Computed values

PtIn (Pm3̄m)
functional: G0W0@r²SCAN
G0W0 electron lifetime at 2 eV: 17.0 fs
inelastic mean free path of electrons at 2 eV from one-shot GW: 16.9 nm
inelastic mean free path of electrons at 5 eV from one-shot GW: 4.6 nm
inelastic lifetime τ of 2 eV holes in the G0W0 approximation: 11.3 fs
inelastic mean free path (IMFP) of 2 eV holes from G₀W₀: 6.1 nm